Calculated properties

At the band alignment (HSE06, as a correction to r2SCAN+rVV10) level, α-GaF₃ (01-12) (against: GaAs) (remark: about 1.1 eV less on a face of like energy) shows a HSE06 valence band offset (hole barrier) from GaAs at the most stable surface of 8.07 eV.

According to band alignment (HSE06, as a correction to r2SCAN+rVV10), Dy₃CdO₂B₂H₈Br₄F (0001) in P3 (against: GaAs) (remark: about 0.3 eV less on a face of like energy; 4f levels left out) has a HSE06 valence band offset (hole barrier) from GaAs at the most stable surface of 2.97 eV.